Computed values

At the r2SCAN on HSE06 geometries level, interstitial C next to interstitial H in 4H-SiC (P63mc) (4H polytype, charge 0, spin 1/2, about Cs symmetry, nucleus: H with 1 C at 1.09 Å, part of the defect, 2.04 Å from the atom with the most spin) shows an isotropic ¹H HFCC a_iso of -7.19 MHz, a T(¹H) (A∥ = A_iso + 2T) of 3.63 MHz and a Voronoi spin population of the atom of 0.004 electrons.
At the r2SCAN on HSE06 geometries level, F on O's site next to interstitial H in alpha-quartz SiO2 (P3221) (charge +1, spin 1/2, about C1 symmetry, nucleus: H with 1 Si at 1.98 Å and 2 O at 2.25 to 2.27 Å, part of the defect and with the most spin) (remark: this charge is never the stable one) shows an isotropic ¹H HFCC a_iso of 1349 MHz, a T(¹H) (A∥ = A_iso + 2T) of 7.43 MHz and a Voronoi spin population of the atom of 0.740 electrons.
According to r2SCAN on HSE06 geometries, a H–H defect pair (H(i)–H(i)) in alpha-Al2O3 (charge -1, spin 1/2, about C1 symmetry, nucleus: H with 2 Al at 1.65 Å, part of the defect, 5.11 Å from the atom with the most spin) (remark: this charge is never the stable one) has an isotropic ¹H HFCC a_iso of 0.18 MHz, a T(¹H) (A∥ = A_iso + 2T) of 0.56 MHz and a Voronoi spin population of the atom of 0.000 electrons.
According to PBEsol on HSE06 geometries, interstitial F next to interstitial H in monoclinic ZrO2 (P21/c) (charge -1, spin 1/2, about C1 symmetry, nucleus: H with 1 O at 0.97 Å and 1 Zr at 2.43 Å, part of the defect, 2.43 Å from the atom with the most spin) (remark: this charge is never the stable one) has an isotropic ¹H HFCC a_iso of 8.75 MHz, a T(¹H) (A∥ = A_iso + 2T) of 1.68 MHz and a Voronoi spin population of the atom of 0.012 electrons.